Computed values

trigonal Ba₃Sc₂HfO₉ in P-3m1, #164; DFT (r2SCAN); mean Bader basin volume (Ba) 22.5 Å³; mean Bader basin volume (Sc) 8.1 Å³; mean Bader basin volume (Hf) 9.7 Å³; mean Bader basin volume (O) 14.0 Å³
rhombohedral Ba₁₂MgIn₇ in R-3, #148; DFT (r2SCAN); mean Bader basin volume (Ba) 45.6 Å³; mean Bader basin volume (Mg) 12.2 Å³; mean Bader basin volume (In) 57.5 Å³
monoclinic Ba₂AuZn₂ in C2/m, #12; DFT (r2SCAN); mean Bader basin volume (Ba) 31.3 Å³; mean Bader basin volume (Au) 33.8 Å³; mean Bader basin volume (Zn) 29.1 Å³
SrGeF4 in P4/nmm; r2SCAN+rVV10; mean Bader basin volume (Sr) 16.0 Å³; mean Bader basin volume (Ge) 16.8 Å³; mean Bader basin volume (F) 12.9 Å³
triclinic MgMnV(PO₄)₂F₂ in P-1, #2; r2SCAN+U; mean Bader basin volume (Mg) 4.4 Å³; mean Bader basin volume (Mn) 9.7 Å³; mean Bader basin volume (V) 7.0 Å³; mean Bader basin volume (P) 2.8 Å³; mean Bader basin volume (O) 15.5 Å³; mean Bader basin volume (F) 13.5 Å³
In(O2)F4 in C2/m; r2SCAN+rVV10; mean Bader basin volume (In) 10.9 Å³; mean Bader basin volume (O) 10.6 Å³; mean Bader basin volume (F) 12.6 Å³
cubic Ti₆AuGa in Pm-3, #200; DFT (r2SCAN); mean Bader basin volume (Ti) 13.3 Å³; mean Bader basin volume (Au) 27.5 Å³; mean Bader basin volume (Ga) 23.4 Å³
CaAu2Ga6 in P4/mmm; DFT (r2SCAN); mean Bader basin volume (Ca) 14.1 Å³; mean Bader basin volume (Au) 27.0 Å³; mean Bader basin volume (Ga) 17.3 Å³
orthorhombic NbMoB₂ in Pmc2₁, #26; DFT (r2SCAN); mean Bader basin volume (Nb) 12.0 Å³; mean Bader basin volume (Mo) 13.5 Å³; mean Bader basin volume (B) 8.9 Å³
triclinic MnTaO₃F in P-1, #2; r2SCAN+U; mean Bader basin volume (Mn) 10.7 Å³; mean Bader basin volume (Ta) 9.6 Å³; mean Bader basin volume (O) 14.6 Å³; mean Bader basin volume (F) 13.5 Å³
Pu2C3-type Yb₂C₃; DFT (r2SCAN); mean Bader basin volume (Yb) 14.4 Å³; mean Bader basin volume (C) 13.0 Å³
monoclinic Pb₃SnBr₆Cl₂ in C2/m, #12; r2SCAN+rVV10; mean Bader basin volume (Pb) 25.1 Å³; mean Bader basin volume (Sn) 23.3 Å³; mean Bader basin volume (Br) 39.9 Å³; mean Bader basin volume (Cl) 35.1 Å³
monoclinic Sc₂AgGa₂ in C2/m, #12; DFT (r2SCAN); mean Bader basin volume (Sc) 12.6 Å³; mean Bader basin volume (Ag) 23.1 Å³; mean Bader basin volume (Ga) 23.8 Å³
tetragonal Pt₂MnAl in I4/mmm, #139; DFT (r2SCAN); mean Bader basin volume (Pt) 21.6 Å³; mean Bader basin volume (Mn) 9.8 Å³; mean Bader basin volume (Al) 5.5 Å³
V4Al23 in P63/mmc; DFT (r2SCAN); mean Bader basin volume (V) 14.9 Å³; mean Bader basin volume (Al) 15.9 Å³
monoclinic CrRh in C2/m, #12; DFT (r2SCAN); mean Bader basin volume (Cr) 10.9 Å³; mean Bader basin volume (Rh) 16.3 Å³
monoclinic NiAu₂GeO₄ in P2/m, #10; r2SCAN+U; mean Bader basin volume (Ni) 8.8 Å³; mean Bader basin volume (Au) 18.8 Å³; mean Bader basin volume (Ge) 6.4 Å³; mean Bader basin volume (O) 10.6 Å³
cubic CaLaMgAl in F-43m, #216; DFT (r2SCAN); mean Bader basin volume (Ca) 15.9 Å³; mean Bader basin volume (La) 29.7 Å³; mean Bader basin volume (Mg) 26.1 Å³; mean Bader basin volume (Al) 42.4 Å³
cubic YPt₄Sn₁₂ in Im-3, #204; DFT (r2SCAN); mean Bader basin volume (Y) 20.3 Å³; mean Bader basin volume (Pt) 25.0 Å³; mean Bader basin volume (Sn) 25.0 Å³
rhombohedral KNaHg₂Br₆ in R-3, #148; r2SCAN+rVV10; mean Bader basin volume (K) 21.0 Å³; mean Bader basin volume (Na) 9.2 Å³; mean Bader basin volume (Hg) 28.6 Å³; mean Bader basin volume (Br) 41.5 Å³
trigonal KSrUCl₆ in P-31c, #163; r2SCAN+U; mean Bader basin volume (K) 22.9 Å³; mean Bader basin volume (Sr) 19.1 Å³; mean Bader basin volume (U) 21.9 Å³; mean Bader basin volume (Cl) 38.7 Å³
Sc4PdIn12 in Im-3m; DFT (r2SCAN); mean Bader basin volume (Sc) 14.1 Å³; mean Bader basin volume (Pd) 20.8 Å³; mean Bader basin volume (In) 25.7 Å³
orthorhombic Hf₂IrSi₂ in Immm, #71; DFT (r2SCAN); mean Bader basin volume (Hf) 13.9 Å³; mean Bader basin volume (Ir) 23.2 Å³; mean Bader basin volume (Si) 15.1 Å³
tetragonal Ni₉SnSi₂ in P4/mmm, #123; DFT (r2SCAN); mean Bader basin volume (Ni) 10.8 Å³; mean Bader basin volume (Sn) 14.3 Å³; mean Bader basin volume (Si) 10.9 Å³